PBEsol+D3(BJ) predicts that Na3Sr2CaAsSb2 (space group #38) has an average electron effective mass of 0.25 m_0.
r2SCAN meta-GGA predicts that MgCdHgSe3 (space group #115) has an average electron effective mass of 0.11 m_0.
DFT (PBEsol) gives Na6OSe2 (space group #164) an average electron effective mass of 0.20 m_0.
HISS gives LaAlS2 (space group #31) an average electron effective mass of 1.45 m_0.
TASK gives Ga4CO4 (space group I-4) an average electron effective mass of 0.29 m_0.
HSE06 hybrid DFT gives RbZnAlBr6 (space group #149) an average electron effective mass of 0.37 m_0.
HLE17 predicts that Sn2PdTeS4Se (space group #1) (remark: doubtful) has an average electron effective mass of 0.90 m_0.
TPSS gives Mg6TeS5 (space group #157) an average electron effective mass of 0.25 m_0.
mBEEF gives SrAg2Te2 (space group P-3m1) an average electron effective mass of 0.14 m_0.
r2SCAN meta-GGA gives Mg3CdZn2S6 (space group P3m1) an average electron effective mass of 0.26 m_0.
vdW-DF-cx gives BaMg2S3 (space group #164) an average electron effective mass of 0.47 m_0.
r2SCAN meta-GGA gives K2Mg2SbBi (space group #99) an average electron effective mass of 0.13 m_0.
DFT (PBEsol) predicts that AgReO4 (silver perrhenate) (space group #82) has an average electron effective mass of 2.21 m_0.
DFT (PBEsol) predicts that Rb3TaTeSePo2 (space group #8) has an average electron effective mass of 0.91 m_0.
rev-vdW-DF2 gives NaHSe (sodium hydrogen selenide) (space group #107) an average electron effective mass of 0.29 m_0.
r2SCAN+D3(BJ)-ATM predicts that BaBiAsO6 (space group P312) has an average electron effective mass of 0.50 m_0.
GLLB-SC predicts that Cd2HgZnSeS3 (space group #25) has an average electron effective mass of 0.12 m_0.
AM05 gives La2Al2SeS3 (space group #6) an average electron effective mass of 0.59 m_0.
r2SCAN+D3(BJ)-ATM gives Sc2CdO4 (space group #160) an average electron effective mass of 0.50 m_0.
r2SCAN meta-GGA gives MoW3O8 (space group Pm-3m) an average electron effective mass of 0.91 m_0.
AM05 gives Mg2V2O7 (magnesium pyrovanadate) (space group #12) (remark: doubtful) an average electron effective mass of 2.21 m_0.
r2SCAN meta-GGA predicts that Au2InAlS2Se2 (space group #1) has an average electron effective mass of 0.68 m_0.
mBJ gives ZnSnO3 (zinc metastannate) (space group #38) an average electron effective mass of 0.41 m_0.
PBEsol+D3(BJ) predicts that CsAuClF2 (space group #12) has an average electron effective mass of 4.42 m_0.